First-principles data

A neutral Te_i center in BaFeTeO6 (space group P312) (27-atom cell) was studied in r2SCAN, where its largest shift of a host atom equals 0.418 Å.
A neutral B interstitial in NbRh2Cu (space group P4/mmm) (32-atom cell) was studied in r2SCAN, where its largest shift of a host atom equals 0.179 Å.
A neutral He_i center in Fr2NbSeBr5 (space group I4mm) (36-atom cell) was studied in r2SCAN, where its largest shift of a host atom equals 0.040 Å.
Within PBEsol, a neutral Lu_i center in LuWO4Cl (space group P-1) (28-atom cell) is found to have a largest shift of a host atom of 0.380 Å.
Within r2SCAN, a neutral Ti_i center in Ti4N (space group Pm-3m) (35-atom cell) is found to have a largest shift of a host atom of 1.083 Å.
A neutral O_i center in InGa3Al3Sb7 (space group P1) (28-atom cell) was studied in r2SCAN, where its largest shift of a host atom equals 0.534 Å.
A neutral S_i center in Y8GeSe3S3 (space group R-3m) (30-atom cell) was studied in r2SCAN, where its largest shift of a host atom equals 0.043 Å.
Within r2SCAN, a neutral H_i center in Sc2In2AlN5 (space group R-3m) (40-atom cell) is found to have a largest shift of a host atom of 0.222 Å.
Within r2SCAN+D3(BJ), a neutral O_i center in TiSnS3Se (space group P3m1) (36-atom cell) is found to have a largest shift of a host atom of 0.682 Å.
Within r2SCAN, a neutral C_i center in Sc4Ru3Co (space group I4/mmm) (32-atom cell) is found to have a largest shift of a host atom of 0.213 Å.
A neutral O_i center in Cd2Zn6S5Te3 (space group P3m1) (48-atom cell) was studied in HSE06, where its largest shift of a host atom equals 1.374 Å.
Within r2SCAN, a neutral Na_i center in Cs2NaTlF6 (space group Fm-3m) (40-atom cell) is found to have a largest shift of a host atom of 0.468 Å.
A neutral C interstitial in V6RhCu (space group Pm-3) (32-atom cell) was studied in r2SCAN, where its largest shift of a host atom equals 0.398 Å.
Within r2SCAN, a neutral Ir_i center in Sc3Ir2Ga3 (space group P31m) (24-atom cell) is found to have a largest shift of a host atom of 0.310 Å.
Within r2SCAN, a neutral Hf vacancy in HfZrO4 (space group I41md) (48-atom cell) is found to have a largest shift of a host atom of 0.239 Å.
Within r2SCAN, a neutral H interstitial in Sn4S5 (space group I4/m) (36-atom cell) is found to have a largest shift of a host atom of 0.168 Å.